Simulation summary

ordered Hf<sub>0.5</sub>Zr<sub>0.5</sub>O<sub>2</sub> (space group Pc), vacancy-Sc pair (Va<sub>O</sub>–Sc<sub>Hf</sub>), on the O site with 2 Hf + 1 Zr neighbours at a mean 2.11 Å, net spin 1 μB at charge +2 and 0 μB at charge +1 by HSE06 (remark: such values missed their lab check) => effective vibrational quantum ħΩ at charge +2 along the generalized coordinate Q between charge states +2 and +1 32 meV, relaxation energy in charge state +1, from the equilibrium geometry of charge state +2 1.34 eV, Huang–Rhys factor in charge state +1, starting from the geometry of charge state +2 33, effective vibrational quantum ħΩ at charge +1 along the generalized coordinate Q between charge states +2 and +1 35 meV, PL FWHM (0 K, electron capture, initial charge +2) 0.57 eV
atomic silicon adlayer on the θ-CuAl<sub>2</sub>(101) surface with Al/Cu termination, 1.41 nm² cell by rev-vdW-DF2 (remark: lies above a mixture of thinner and denser layers in rev-vdW-DF2) => work function Φ at 10.7 nm⁻² 4.73 eV, Bader net charge per adsorbed species (mean) at 10.7/nm² -0.49 e
B1 MgO with 2 of its Mg atoms replaced by Ga and 1 Mg site left vacant, in 16 formula units, lowest arrangement found, stress-free, space group I4/mmm, pseudocubic axes a ≤ b ≤ c by PBEsol (remark: not checked against measurements) => lattice parameter along the a axis 4.202 Å, b-axis lattice constant 4.202 Å, unit-cell edge length c 4.218 Å, volume per formula unit 18.62 Å3
the gas-phase protolysis W(CH3)6 + HCl → W(CH3)5Cl + CH4 by ωB97X-D3(BJ) => W-Cl distance (new bond, first product) 2.32 Å, Mayer bond order of the new W-Cl bond in the first product 1.06, q<sub>Hirshfeld</sub>(W) in product 1 0.63 e, new H–C bond length in the second product 1.10 Å, Mayer bond order of the new H-C bond in the second product 1.00
(101)-oriented alpha-cristobalite SiO<sub>2</sub> with a silanol number of 4.9 OH/nm2 (all single silanols), reaction O-B(OEt)2* + H2O → O-B(OH)(OEt)* + EtOH (co-reactant's ligand exchange; following O-H* + B(OEt)3 → O-B(OEt)2* + EtOH; the grafted B is bonded to one O of the surface), 1.63 nm² cell by HSE06-D3(BJ)//r2SCAN+rVV10 (remark: r2SCAN+rVV10 missed its lab check on barriers) => transition-state energy above the adsorbed reactants 0.82 eV, TS energy relative to isolated reactants 0.10 eV, backward activation energy from the adsorbed product complex 0.68 eV, effective activation barrier E<sub>eff</sub> (maximum height of any state above any preceding state, desorption included) 0.99 eV
C atom in an interstitial position near the boundary between nitrided SiO<sub>2</sub> and 4H-SiC polar faces, 0.6 Å into the amorphous SiO2 from interface 2, the C face, (000-1), of 4H-SiC against nitrided SiO2, bonded to 1 C + 3 Si at charge +2, bonded to 1 C + 2 Si at charge -4 by HISS (remark: one site in one model; includes a wider rearrangement of the stack; its depth differs with its charge; the same calculation in HSE06 missed its lab check) => (+2/0) charge transition level above the VBM of 4H-SiC 0.53 eV
Ir at the bcc Mo Σ9 (221)[1-10] symmetric tilt GB, one solute atom per 0.89 nm² by PBEsol (remark: the same calculation in r2SCAN missed its lab check) => energy change on moving the solute from a substitutional site in bulk Mo to the most stable segregation site -1.58 eV
Ga-Zn-O in the amorphous phase (Ga:Zn at. ratio 1:1), Ga atom (neighbours O at 1.80, 1.81, 1.87 and 1.94 Å; nearest metal Zn at 3.11 Å; 3.86 Å from the defect) at an O vacancy holding one H (charge 0; as H on metal; the missing O was bonded to 2 Ga and 2 Zn; nearest metals Ga at 1.7 Å, Ga at 1.9 Å, Zn at 2.2 Å, Zn at 2.4 Å and Zn at 3.5 Å) by HSE06 on r2SCAN geometries (remark: not checked against measurements; a learned potential made the glass; this method's Ga and In couplings were 30 to 70% too small in two measured radicals; the isotropic part lacks core polarization; this form is never the stable one in HSE06) => Ga-69 isotropic HFCC 57.2 MHz, smallest-magnitude principal component of the ⁶⁹Ga HFC tensor 54.4 MHz, principal ⁶⁹Ga HFCC (middle in magnitude) 54.6 MHz, gallium-69 principal hyperfine parameter A of largest magnitude 62.6 MHz
ZrSiO<sub>4</sub> (space group I4<sub>1</sub>/amd), P atom occupying a Si lattice site, net spin 1 μB at charge -2 and 0 μB at charge -3, in a metastable form at charge -2 by HSE06 + one-dimensional multiphonon theory (remark: it has rearranged away from the named sites; one charge is never the lowest (negative U); the repulsion is overstated; such values missed their lab check badly, and real capture can be far faster) => electron capture cross section by direct multiphonon emission at 300 K for the defect in charge state -2 4.6e-22 cm², electron capture cross section by direct multiphonon emission at 150 K for the defect in charge state -2 3.6e-24 cm², electron capture cross section by direct multiphonon emission at 450 K for the defect in charge state -2 4.3e-21 cm², C<sub>n</sub> (300 K, direct multiphonon capture, defect charge q = -2 before capture) 2.6e-15 cm³/s, local Arrhenius activation energy of the electron-capture cross-section σ<sub>n</sub> at about 300 K, trap charge -2 before capture 0.16 eV
Pd<sub>2</sub>Si (space group P-62m), Fe2P-type structure, in tension along [10-10], other stresses relaxed by r2SCAN (remark: past the first instability in r2SCAN) => ε<sub>trans</sub> (⊥ load, ⊥ [-12-10]) at ε<sub>axial</sub> = +50% -19.7 %, ε<sub>trans</sub> (⊥ load, ⊥ [-12-10]) at ε<sub>axial</sub> = +52.5% -19.9 %, ε<sub>trans</sub> (⊥ load, ⊥ [-12-10]) at ε<sub>axial</sub> = +55% -20.3 %
perovskite BaTiO3 with 1 La for Ba and 1 Sc for Ti in 8 formula units, one quasi-random cell, stress-free, space group R3m, pseudocubic axes a ≤ b ≤ c by PBEsol on r2SCAN+rVV10 geometries (remark: not checked against measurements) => mean Born dynamical charge of barium in the a direction 2.80 e, mean Born effective charge Z*<sub>bb</sub> of Ba 2.80 e, average Born effective charge of Ba along the c axis 2.80 e, mean Born dynamical charge of lanthanum in the a direction 4.30 e, mean Born effective charge Z*<sub>bb</sub> of La 4.30 e, average Born effective charge of La along the c axis 4.30 e
ordered In<sub>0.25</sub>Al<sub>0.75</sub>As (space group P-43m), C atom occupying an Al lattice site, an ordered alloy, in the growth that favours it most, with chemical potentials relative to the elements of 0 eV for C and -1.25 eV for Al by r2SCAN with HSE06 band edges (remark: not checked against measurements) => defect formation energy of the +1 charge state for E<sub>F</sub> at the valence band edge 3.36 eV, defect formation energy of the 0 charge state for E<sub>F</sub> at the valence band edge 4.61 eV, defect formation energy of the -1 charge state for E<sub>F</sub> at the valence band edge 6.19 eV, defect formation energy of the -2 charge state for E<sub>F</sub> at the valence band edge 8.22 eV, defect formation energy with E<sub>F</sub> halfway between the VBM and CBM 4.44 eV
interfacial diffusion of Zn at the Cu(111)/TaN(0001) coincidence interface with N-terminated WC-type TaN, matched at 4:3 surface cells, rotated by 30°, TaN strained by -0.6% and -0.6% by PBEsol (remark: the same calculation in r2SCAN missed its lab check; an idealized interface) => diffusion barrier of the Zn_CuV_Cu pair along [-101] 0.59 eV, diffusion barrier of the Zn_CuV_Cu pair along [1-21] 0.59 eV
YAl3N4 (space group Cm), Ba on Al's site, an ordered alloy, on the 2a site with 4 N neighbours at a mean 1.96 Å by DD-RSH-CAM (remark: this method missed its lab check on levels) => PL FWHM (300 K, electron capture, initial charge 0) 0.60 eV
C-type Sc<sub>2</sub>O<sub>3</sub>, vacancy-Al pair (Va<sub>O</sub>–Al<sub>Sc</sub>), charge +2, C1 symmetry, atom: the defect's Al, with 5 O as neighbours by r2SCAN (remark: the structure may be metastable in r2SCAN) => highest single-atom vibrational wavenumber with all other atoms frozen 465 cm⁻¹, single-atom vibrational frequency along the axis of intermediate stiffness with all other atoms frozen 418 cm⁻¹, Einstein wavenumber along the softest principal axis (all other atoms fixed) 385 cm⁻¹
amorphous In-Ga-Zn oxide (In:Ga:Zn = 3:2:1), O atom (bonded to 3 Ga; 3.41 Å from the defect) at interstitial H (charge -1; as a hydroxyl; nearest metals Ga at 2.3 Å, Zn at 2.6 Å, In at 2.7 Å, Ga at 2.7 Å and Ga at 3.0 Å) by r2SCAN (remark: such values missed their lab check; a learned potential made the glass; it may ionize in a larger cell; metals trap two of the electrons, and in HSE06 such forms are almost never as stable as charge +1) => ¹⁷O QCC (C_Q) 5.68 MHz, η (EFG) 0.51
Ni_i in amorphous Si<sub>2</sub>N<sub>2</sub>O, charge +2, Fermi level at mid-gap, mean over cells' lowest sites by PBEsol on r2SCAN geometries (remark: not checked against measurements; a learned potential made the glass; the guest binds to a flaw of the glass in some cells) => solution energy relative to bulk Ni 4.15 eV, solution energy referenced to the isolated Ni atom -1.30 eV
the reaction Si2H6* → SiH3SiH2* + H* on Co/Si-terminated CoSi(100) precovered with 4.3 PF3 per nm², 1.17 nm² cell by rev-vdW-DF2 (remark: not checked against measurements) => reaction energy relative to isolated adsorbed species, without coadsorbate interactions 0.02 eV
Mg-doped polar orthorhombic (Pca2_1) Hf<sub>0.5</sub>Zr<sub>0.5</sub>O<sub>2</sub> with Mg on 3.12% of cation sites, compensating vacancies on 1.56% and uncompensated vacancies on 1.56% of the O sites, stress-free, one quasi-random Zr16Hf15MgO62 cell by r2SCAN+rVV10 => mean Bader net atomic charge on magnesium 1.77 e, mean Bader net atomic charge on hafnium 2.73 e, mean Bader net atomic charge on zirconium 2.61 e, mean Bader net atomic charge on oxygen -1.36 e
GaN(10-10):OH,H (one OH per top Ga, one H per top N) + 4.1 HF nm⁻², 0.99 nm² cell by r2SCAN+rVV10 (remark: a rebuilt layer, which a real surface needn't reach; from a provisional projection) => average ICOHP of the intact N–Ga back bonds before surface modification (lifted surface N bonded to 1 added H) -5.51 eV, average ICOHP of the intact N–Ga back bonds after modification for a lifted surface N atom bonded to 1 added H -5.24 eV
gas-phase addition of HI to OsO<sub>4</sub> to form OsO<sub>3</sub>(OH)I by transition-state theory with Eckart tunneling on CCSD(T)//ωB97X-D3(BJ) (remark: not checked against measurements; may be far slower at low pressure; its basis overbinds saddles with such heavy atoms, so the barrier is probably too low) => log₁₀ of the rate coefficient in cm³ molecule⁻¹ s⁻¹ at 100 °C in the high-pressure limit -24.2, log₁₀ of the rate coefficient in cm³ molecule⁻¹ s⁻¹ at 200 °C in the high-pressure limit -21.7, log₁₀ of the rate coefficient in cm³ molecule⁻¹ s⁻¹ at 300 °C in the high-pressure limit -20.1, log₁₀ of the rate coefficient in cm³ molecule⁻¹ s⁻¹ at 400 °C in the high-pressure limit -18.9
cubic diamond (C), substitutional Na, net spin 2 μB at charge -1 and 1 μB at charge -2 by DD-r2SCAN (remark: the spin is unsure) => (2-/-) defect level above the top of the valence band 4.24 eV, (2-/-) defect level below the bottom of the conduction band 1.34 eV
added boron atom in amorphous TiSi, in one cell, at the most stable site, with nearby atoms Si 2.06, Si 2.08, Ti 2.19, Ti 2.26, Ti 2.27, Ti 2.37, Ti 2.38 Å away, without zero-point energy by RPBE on rescaled r2SCAN geometries (remark: not checked against measurements; a learned potential made the glass) => solution energy at the most stable site per atom, relative to α-rhombohedral B -0.69 eV
a shorted capacitor of polar (Pca21) Hf0.5Zr0.5O2 (001) between W(110) electrodes, 8 cation planes thick, ordered alloy, bcc W strained to fit the film, abrupt single-domain model, polarization counted from cubic fluorite, polarized from bottom to top, with one added H atom between cation planes 2 and 3 from the bottom, one per 79 Å², neutral cell, planes counted from the interface that the polarization points away from by r2SCAN+rVV10 (remark: not checked against measurements) => electronic density of states D(E<sub>F</sub>) in cation layer 1 0.12 per eV per cation, electronic density of states D(E<sub>F</sub>) in cation layer 2 0.0078 per eV per cation, electronic density of states D(E<sub>F</sub>) in cation layer 3 0.00041 per eV per cation, electronic density of states D(E<sub>F</sub>) in cation layer 4 3e-05 per eV per cation, electronic density of states D(E<sub>F</sub>) in cation layer 5 5.5e-05 per eV per cation, electronic density of states D(E<sub>F</sub>) in cation layer 6 0.00062 per eV per cation